Formula  Functional  new Mg–Cl bond length in the first product [angstrom]  Mayer bond index for the Mg-Cl bond formed in the first product  Charge on Mg in the first product from Hirshfeld population analysis [e]  d(H–C) of the new bond in the second product [angstrom]  H–C Mayer bond order in the second product (new bond)
gas-phase protolysis MgCp2 + HCl → MgCpCl + CpH  ωB97X-D3(BJ)  2.19  0.96  0.56  1.11  0.92